Simulation summary

[r²SCAN+rVV10] CrTi2S6 in C2/m: frequency of the highest phonon mode = 382 cm⁻¹, average phonon frequency = 237 cm⁻¹, Debye temperature from the mean lattice vibrational frequency = 455 K, largest gap in the phonon spectrum = 0 cm⁻¹, energy of zero-point lattice vibrations = 44.1 meV per atom, specific heat at constant volume at 298 K = 0.586 kJ/(kg K)
[r²SCAN and HSE06] LiNd2OsO6 in P21/c: largest ωLO among the polar modes = 693 cm⁻¹